Computed values

Task: estimate the DFT-HSE06 result for an O atom (bonded to 2 Si at 1.61 to 1.62 Å with an angle of 153°; 2.5 Å from the defect's centre; 4.9 Å into the amorphous SiO2 from the other interface) at an O vacancy (charge 0; 5.5 Å into the amorphous SiO2 from the interface) in a stack of SiO2/Si(110) stack (remark: one small model of the interface).
Answer: oxygen partial atomic charge (IAO scheme, ground state) -0.92 e

Q: What does DFT-HSE06 give for an O atom (bonded to 2 Si at 1.59 to 1.66 Å with an angle of 144°; 1.6 Å from the defect's centre; 0.2 Å into the Si from the Si/SiO2 interface at the channel's upper face) at a Si dangling bond (backed by two Si and one O) (charge +1; 1.0 Å into the Si from the Si/SiO2 interface at the channel's upper face) in a stack of Al2O3/SiO2/Si(001) (remark: one small model of the interface)?
A: The oxygen partial atomic charge (IAO scheme, ground state) is -0.86 e.

Q: What does DFT-HSE06 give for an O atom (bonded to 3 Zn at 1.97 to 2.00 Å and 1 In at 2.27 Å; 4.6 Å from the defect's centre; 3.3 Å into the amorphous InGaZn4O7 from the interface) at an O vacancy with added N (charge +1; 0.2 Å into the amorphous HfO2 from the interface) in a stack of amorphous HfO2 on amorphous InGaZn4O7 (remark: one small model of the interface)?
A: The oxygen partial atomic charge (IAO scheme, ground state) is -1.25 e.

Q: What does DFT-HSE06 give for an O atom (bonded to 3 Al at 1.87 to 1.90 Å; 5.0 Å from the defect's centre; 4.5 Å into the amorphous Al2O3 from the other interface) at an O vacancy (charge +2; 6.7 Å into the amorphous Al2O3 from the interface) in a stack of Al2O3/Si(001) stack (remark: one small model of the interface; includes a wider rearrangement of the stack; atoms move off their sites)?
A: The oxygen partial atomic charge (IAO scheme, ground state) is -0.88 e.

Q: What does DFT-HSE06 give for an O atom (bonded to 4 Zr at 2.19 to 2.36 Å; 4.5 Å from the defect's centre; 5.4 Å into the amorphous ZrO2 from the other interface) at an O vacancy (charge +2; 5.6 Å into the amorphous ZrO2 from the interface) in a stack of non-crystalline ZrO2 layer over a non-crystalline Al2O3 underlayer (remark: one small model of the interface; includes a wider rearrangement of the stack)?
A: The oxygen partial atomic charge (IAO scheme, ground state) is -0.84 e.

Q: What does DFT-HSE06 give for an O atom (bonded to 2 Si at 1.63 to 1.70 Å with an angle of 132°; 1.6 Å from the defect's centre; 0.7 Å into the amorphous Si3N4 from the interface) at a regular Si atom (as a self-trapping site) (charge -2; 1.0 Å into the amorphous Si3N4 from the interface) in a stack of SiO2 on the Si3N4 substrate (remark: one small model of the interface; a lower structure may be missing)?
A: The oxygen partial atomic charge (IAO scheme, ground state) is -0.92 e.

Task: estimate the DFT-HSE06 result for an O atom (bonded to 2 Si at 1.59 to 1.60 Å with an angle of 133°; 3.0 Å from the defect's centre; 1.8 Å into the amorphous SiO2 from the interface at the C face (000-1) of 4H-SiC) at a C dangling bond (backed by three Si) with added F (charge 0; 0.2 Å into the 4H-SiC from the interface at the C face (000-1) of 4H-SiC) in a stack of SiO2 on the polar planes of SiC (4H polytype) (remark: one small model of the interface).
Answer: oxygen partial atomic charge (IAO scheme, ground state) -0.90 e

Q: What does DFT-HSE06 give for an O atom (bonded to 1 N at 1.20 Å and 1 Zn at 2.10 Å with an angle of 116°; bonded to the added N; 0.5 Å into the amorphous InGa3Zn2O8 from the interface) at an O vacancy with added N (charge +5; 0.3 Å into the amorphous HfO2 from the interface) in a stack of non-crystalline HfO2 layer over a non-crystalline InGa3Zn2O8 underlayer (remark: one small model of the interface; includes a wider rearrangement of the stack; atoms move off their sites)?
A: The oxygen partial atomic charge (IAO scheme, ground state) is -0.32 e.

Q: What does DFT-HSE06 give for an O atom (bonded to 1 H at 0.97 Å and 2 Hf at 2.09 to 2.22 Å; bonded to the added H; 6.0 Å into the amorphous HfO2 from the interface) at an O vacancy with added 2 H (charge +4; 5.3 Å into the amorphous HfO2 from the interface) in a stack of non-crystalline HfO2 layer over a non-crystalline InGaZnO4 underlayer (remark: one small model of the interface; includes a wider rearrangement of the stack; the passivant doesn't stay bonded at the defect)?
A: The oxygen partial atomic charge (IAO scheme, ground state) is -0.76 e.